* Ba2Sb (Cmcm, No. 63): r2SCAN+rVV10 calculated electronic band gap 0.0 eV